{"compound": "InSb", "system": "film with its surfaces parallel to the (110) planes, ~9 Å thick, outermost Sb replaced by As", "method": "DFT (PBEsol)", "ionization potential [eV]": 4.73}
{"compound": "Ba2LaNbO6", "space_group": "C2/m", "system": "(010) surface, 9.2 Å film", "method": "PW91", "ionization potential [eV]": 5.03}
{"compound": "stishovite (SiO₂)", "system": "(001) face, 5.4 Å thick", "method": "DFT (PBE)", "ionization potential [eV]": 7.87, "experiment": "SiO2 (amorphous): ionisation energy = 9.4 eV"}
{"compound": "In₄Ga₂Se₅S", "system": "neutral Se vacancy (V_Se) (site 4 of 5) in a sheet, 36-atom supercell", "method": "DFT (PBE)", "remark": "doubtful", "ionization potential [eV]": 5.67}
{"compound": "CdHgS₂", "space_group": "No. 31", "system": "(100) face, 4.2 Å thick", "method": "DFT (PBEsol)", "ionization potential [eV]": 5.90}
{"compound": "CdHgTe₂", "system": "film with its surfaces parallel to the (11-20) planes, ~9 Å thick ({110} of the parent cubic lattice)", "method": "DFT (PBEsol)", "ionization potential [eV]": 5.07}
{"compound": "InGaMgO4", "space_group": "R3m", "system": "(11-20) surface, 8.4 Å film", "method": "DFT (r2SCAN)", "ionization potential [eV]": 6.24}
{"compound": "ZrO2", "system": "(100) film, about 10 Å thick", "method": "TPSS", "ionization potential [eV]": 7.29}
{"compound": "Ge₂PBr", "space_group": "No. 31", "system": "2D slab, 2L", "method": "rev-vdW-DF2", "ionization potential [eV]": 5.67}
{"compound": "Ga₂AlNP₂", "space_group": "No. 44", "system": "(100) face, 7.2 Å thick", "method": "HSE06@PBE", "ionization potential [eV]": 5.58}
{"compound": "LiBSe₂", "space_group": "No. 156", "system": "(11-20) face, 5.3 Å thick", "method": "DFT (PBE)", "ionization potential [eV]": 5.03}
{"compound": "CaFCl", "space_group": "P63/mmc", "system": "(11-20) surface, 7.8 Å film", "method": "PBE+D3(BJ)", "ionization potential [eV]": 7.06}